Computed values

| Compound | Functional | Stretched C-H bond length in the TS geometry (bond breaking) [Å] | Magnitude of the TS imaginary frequency with the slab atoms held fixed [cm^-1] | Q_ads^TS (Bader, net) [e] | Zero-point energy correction to the forward activation energy [eV] |
|---|---|---|---|---|---|
| CH3C(C)CC(CH3)CHO* dissociation to CH3C(C)CC(CH3)CO* + H* at the (10-11) surface of ruthenium | rev-vdW-DF2 | 1.53 | 785 | -1.46 | -0.11 |